{"compound": "Al3 Ca2 N21 Zr16", "space_group": "R3m, no. 160", "method": "r²SCAN", "density [g/cm³]": 6.27, "energy above competing phases [meV/atom]": 34, "cohesive energy [eV/atom]": 6.76, "states at Fermi level [per eV per atom]": 0.25}
{"compound": "Ca1 I3 La1 Si1", "space_group": "P3m1, no. 156", "method": "r²SCAN", "bulk modulus [GPa]": 14}
{"compound": "Na5As3", "space_group": "P4/mmm", "method": "r²SCAN", "contrast of the reflectance between polarisations at 555 nm [points]": 49}
{"compound": "Pt2Ga3", "space_group": "P-3m1", "method": "r²SCAN", "density [g/cm³]": 12.15, "energy above competing phases [meV/atom]": 19, "cohesive energy [eV/atom]": 4.61, "states at Fermi level [per eV per atom]": 0.24}
{"compound": "wurtzite MgS", "space_group": "P63mc", "method": "HSE", "calculated band gap [eV]": 4.53}
{"compound": "Al1 Cd1 Cu1 S3", "space_group": "Cm, no. 8", "method": "HSE", "calculated band gap [eV]": 1.93}
{"compound": "ScMnCo4Sn2", "space_group": "I41/amd", "method": "GGA-PBEsol", "bulk modulus [GPa]": 173}
{"compound": "fischesserite Ag₃AuSe₂", "system": "(110)-oriented surface", "method": "r²SCAN", "surface energy [J/m2]": 0.39}
{"compound": "Ag1 N1 Ti3", "space_group": "Pm3̄m, no. 221", "system": "start: r²SCAN", "method": "G0W0 from r2SCAN", "lifetime of electrons at 2 eV by G0W0 [fs]": 2.7, "inelastic mean free path of electrons at 2 eV by G0W0 [nm]": 0.4, "lifetime of holes at 2 eV by G0W0 [fs]": 3.4, "inelastic mean free path of holes at 2 eV by G0W0 [nm]": 1.4, "inelastic mean free path of electrons at 5 eV by G0W0 [nm]": 0.3}
{"compound": "K2Hg2Sb2Te5Se", "space_group": "Pmn21", "method": "r2SCANh", "calculated least direct gap [eV]": 1.58, "density [g/cm³]": 5.32, "energy above competing phases [meV/atom]": 8}
{"compound": "Ba1 Pd2 Ra7 Te2", "space_group": "P3̄m1, no. 164", "method": "r2SCAN+rVV10", "volume [Å³/atom]": 52.5}
{"compound": "DyFe2B6", "space_group": "Immm", "method": "r²SCAN", "bulk modulus [GPa]": 216}
{"compound": "ScMoC2", "space_group": "P63/mmc", "method": "r²SCAN", "volume [Å³/atom]": 11.1}
{"compound": "Co9 Fe1", "space_group": "P4/m, no. 83", "method": "r²SCAN", "bulk modulus [GPa]": 210}
{"compound": "Au1 Cs8 In5 Tl6", "space_group": "R3̄c, no. 167", "method": "r2SCAN+rVV10", "remark": "the magnetic order is undecided", "largest atomic moment [μB]": 0.02, "magnetisation [T]": 0.01, "size of the spin polarisation at Fermi level [%]": 3}
{"compound": "F1 La3 N4 Si1", "space_group": "Pnma, no. 62", "method": "r2SCANh", "energy of formation [eV/atom]": -2.08}